First-principles data

According to optB88-vdW//rev-vdW-DF2, CHCHCCHCHCHCC adsorbed on Rh(100) (remark: the same calculation in rev-vdW-DF2 missed its lab check) has a ΔEf [CH4(g)/H2(g) reference] of 6.99 eV.
At the HISS level, C_i near the SiO2/4H-SiC(0001) and (000-1) interfaces (structure model 3) (5.4 Å into the 4H-SiC from interface 2, the C face, (000-1), of 4H-SiC against SiO2, bonded to 1 C + 2 Si at charge +2, bonded to 4 Si at charge -2, Fermi level at the VBM of 4H-SiC, against graphite) (remark: one site in one model; the defect moves or rebonds away from this site; its depth differs with its charge; not checked against measurements) shows a defect formation energy E_f for q = -2 of 13.00 eV.
According to RPBE//rev-vdW-DF2, SiHCl2 on the Si-terminated (110) surface of Mo3Si precovered with 8.9 Cl/nm² (supercell area of 1.35 nm²) (remark: the same calculation in rev-vdW-DF2 missed its lab check on clean surfaces; the layer rearranges into a higher form than its reference, and a lower one may exist) has a formation energy relative to HCl(g), SiH4(g) and H2(g) of 0.98 eV and a ΔΔE_ads vs. clean surface (positive = weaker binding) of 3.00 eV.
According to rev-vdW-DF2, Al(Me-amd)(CH3) adsorbed on Al/Cu-terminated η2-CuAl(001) (axes b < c < a) (Me-amd: N,N'-dimethylacetamidinate) (remark: this method missed its lab check) has an energy of formation from Al(s), CH4(g), NH3(g) and H2(g) of 1.92 eV.
According to HSE, O at an interstitial site in amorphous In-Zn oxide (In:Zn = 1:1 at. ratio) (at a site where it sits at charge 0 as a peroxide ion, one O bonded to Zn at 1.96 and 2.09 Å, the other O to Zn at 2.06 Å and In at 2.13 Å, EF at the CBM, referenced to ½O2) (remark: a learned potential made the glass; not checked against measurements, and a related check on crystals missed; a single hole may be bound too weakly; one site in one model) has an E^f (q = -1) of 1.00 eV.
According to rev-vdW-DF2, Al(N(CH3)2)(acac) adsorbed on Al-terminated Ni2Al3(10-11) (acac: acetylacetonate) (remark: this method missed its lab check) has an energy of formation from Al(s), CH4(g), H2O(g), NH3(g) and H2(g) of 2.61 eV.
According to r²SCAN, interstitial H near the interface of amorphous HfO2 on amorphous SiO2 (1.8 Å into the amorphous HfO2 from interface 1, bonded to 1 O at charge +1, bonded to 2 Hf at charge -1, Fermi level at the VBM of amorphous HfO2, against H2 molecules) (remark: one site in one model; the H stays a proton, with its electrons on the stack's own atoms; not converged with the cell's size; not checked against measurements) has a defect formation energy E_f for q = 0 of 1.70 eV.
At the DD-PBE0 level, substitutional F at the O site in a-InGaZnO with In:Ga:Zn = 1:3:2 (host O site with Ga/In/In/Zn neighbours originally at 1.85/2.06/2.12/2.47 Å, EF at CB minimum, w.r.t. ½F2 and ½O2) (remark: a learned potential made the glass; not checked against measurements; one site in one model; it settled at another place or with other bonds) shows an E^f (q = +1) of -0.44 eV.
According to r²SCAN, interstitial hydrogen near the HfO2/Ge(001) heterointerface (0.4 Å into the Ge from interface 2, the lower (001) face of Ge against HfO2, bonded to 1 O at charge +1, bonded to 1 O at charge -1, Fermi level at the VBM of Ge, against H2 molecules) (remark: one site in one model; includes a wider rearrangement of the stack; the H stays a proton, with its electrons on the stack's own atoms; its depth differs with its charge; not checked against measurements) has a defect formation energy E_f for q = -1 of 0.72 eV.
At the r2SCAN+rVV10//rev-vdW-DF2 level, BH2 adsorbed on Ir(111) precovered with 3.1 acac per nm² (1.61 nm² cell, acac: acetylacetonate) (remark: the same calculation in rev-vdW-DF2 missed its lab check on clean surfaces; the layer rearranges into a lower form than its reference; an adsorbed state may be short-lived; the layer has a lower arrangement that the search missed; the search may have missed a lower arrangement of the layer) shows a ΔEf [BH3(g)/H2(g) reference] of -2.09 eV.
According to RPBE//rev-vdW-DF2, Al(CH3)2 on the Al/Ni-terminated (110) surface of NiAl at an initial CH3 coverage of 5.3 nm⁻² (supercell area of 0.94 nm²) (remark: the same calculation in rev-vdW-DF2 missed its lab check on clean surfaces) has a formation energy referenced to solid Al and gas-phase CH4 and H2 of 1.01 eV and a ΔΔE_ads vs. clean surface (positive = weaker binding) of 0.19 eV.
At the optB88-vdW//rev-vdW-DF2 level, AlO on Al/Ru-terminated RuAl(110) (remark: the same calculation in rev-vdW-DF2 missed its lab check) shows a formation energy referenced to solid Al and gas-phase H2O and H2 of -1.76 eV.
At the rev-vdW-DF2 level, Al(CH3CH(CH2)CH3)3Cl adsorbed on Al/Cu-terminated θ-CuAl2(101) (remark: this method missed its lab check) shows an energy of formation from Al(s), CH4(g), HCl(g) and H2(g) of 5.34 eV.
According to RPBE//rev-vdW-DF2, CH3CH2O adsorbed on Mo(110) precovered with 1.1 PhMe per nm² (supercell area of 1.75 nm²) (remark: the same calculation in rev-vdW-DF2 missed its lab check on clean surfaces) has a formation energy relative to CH4(g), H2O(g) and H2(g) of 1.08 eV.
At the RPBE//rev-vdW-DF2 level, SiH2I adsorbed on Si-terminated IrSi(011) (axes b < a < c) precovered with 4.4 PF3 per nm² (supercell area of 1.57 nm²) (remark: the same calculation in rev-vdW-DF2 missed its lab check on clean surfaces; an adsorbed state may be short-lived) shows a formation energy relative to SiH4(g), HI(g) and H2(g) of 0.15 eV and a ΔΔE_ads vs. clean surface (positive = weaker binding) of 1.90 eV.
At the optB88-vdW//rev-vdW-DF2 level, Ti(N(CH3)2)3Cp adsorbed on Si-terminated C54-TiSi2(111) precovered with 2.8 (Cp) per nm² (supercell area of 1.82 nm²) (remark: the same calculation in rev-vdW-DF2 missed its lab check on clean surfaces) shows a formation energy E_f with respect to Ti(N(CH3)2)3Cp(g) of -0.95 eV.